Within LAK on r²SCAN geometries, MgZnO2 (Pmc21) with F on 3.12% of the O sites (1.3×10²¹ cm⁻³) (ordered alloy, periodic array of neutral dopants, site beside 2 Mg and 2 Zn, at the undoped r2SCAN lattice, site symmetry m, no spin-orbit coupling) (remark: the same calculation in HSE06 missed its lab check; another form is close in energy, and other methods may prefer it) is found to have a Fermi level above the valence band edge of 3.822 eV, a rise of the absorption edge of 0.980 eV, an optical effective mass of the electrons of 0.517 m_e and a unscreened plasma energy of 1.88 eV.